Relaxed structures from a DFT study of the recoil ejection of AlBr from the surface of initially bare Al(110), then modified (added Br: 2.2 per nm²)

They can include metastable forms, forms that only their symmetry keeps from distorting, and reference structures, such as a clean host or a free molecule. Many lattices were held, and may come from another functional. Learned potentials proposed many of the starting structures, and made any amorphous part.

A slab (64 Al and 2 Br atoms), relaxed in r2SCAN with the first 24 atoms held:
66
Lattice="11.281 0 0 0 7.9769 0 0 0 26.3" pbc="T T F"
Al 1.41 1.994 2
Al 4.23 1.994 2
Al 7.051 1.994 2
Al 9.871 1.994 2
Al 1.41 5.983 2
Al 4.23 5.983 2
Al 7.051 5.983 2
Al 9.871 5.983 2
Al 0 0 3.41
Al 2.82 0 3.41
Al 5.641 0 3.41
Al 8.461 0 3.41
Al 0 3.988 3.41
Al 2.82 3.988 3.41
Al 5.641 3.988 3.41
Al 8.461 3.988 3.41
Al 1.41 1.994 4.82
Al 4.23 1.994 4.82
Al 7.051 1.994 4.82
Al 9.871 1.994 4.82
Al 1.41 5.983 4.82
Al 4.23 5.983 4.82
Al 7.051 5.983 4.82
Al 9.871 5.983 4.82
Al 0.004 0 6.228
Al 8.457 0 6.242
Al 0.005 3.988 6.242
Al 8.458 3.988 6.228
Al 2.823 -0.001 6.251
Al 5.635 -0.001 6.256
Al 2.827 3.988 6.256
Al 5.64 3.988 6.251
Al 1.419 1.983 7.724
Al 4.232 1.993 7.744
Al 7.043 2.003 7.725
Al 9.872 1.993 7.709
Al 1.419 5.992 7.726
Al 4.232 5.981 7.745
Al 7.043 5.972 7.726
Al 9.872 5.982 7.709
Al 5.657 3.989 9.145
Al 8.453 3.988 9.114
Al 11.273 3.988 9.098
Al 0.011 7.974 9.113
Al 2.806 7.973 9.143
Al 8.471 7.975 9.1
Al 2.839 3.988 9.174
Al 5.626 7.974 9.174
Al 9.873 1.992 10.55
Al 1.407 2.026 10.615
Al 7.056 1.959 10.618
Al 1.411 5.946 10.625
Al 7.054 6.015 10.625
Al 9.873 5.981 10.552
Al 4.232 1.992 10.676
Al 4.231 5.98 10.687
Al 2.765 0.002 11.88
Al 8.518 -0.001 11.86
Al 5.699 3.984 11.883
Al 8.47 3.985 11.86
Al 11.227 3.985 11.858
Al 11.277 7.975 11.859
Al 5.647 0.003 12.041
Al 2.82 3.978 12.042
Br 5.618 0.02 14.348
Br 2.797 3.919 14.349
